[harmonic transition-state theory on RPBE//rev-vdW-DF2] the reaction cymene* → cyclo[C(CH(CH2)(CH3))CHCHC(CH3)CHCH]* + H* on Ru(10-15), cymene: p-cymene: log₁₀ of the forward rate constant k_f (s⁻¹) at 200 °C = 9.1, log₁₀ of the forward rate constant k_f (s⁻¹) at 300 °C = 9.8, log₁₀ of the forward rate constant k_f (s⁻¹) at 400 °C = 10.3, lg(k_rev/s⁻¹) at 300 °C, site-normalised, unit coverages = 4.9, base-10 logarithm of the reactive sticking coefficient at 300 °C = -4.1
[harmonic transition-state theory on optB88-vdW//rev-vdW-DF2] reaction Mo(N(CH3)2)4* + O* → Mo(CH3NCH2)(N(CH3)2)3* + OH* on Mo(110) (remark: the same calculation in rev-vdW-DF2 missed its lab check on barriers): log10 of the forward rate constant in s⁻¹ at 200 °C, per site at unit coverages = 0.5, log10 of the forward rate constant in s⁻¹ at 300 °C, per site at unit coverages = 2.8, log10 of the forward rate constant in s⁻¹ at 400 °C, per site at unit coverages = 4.4, lg(k_rev/s⁻¹) at 300 °C, site-normalised, unit coverages = 2.4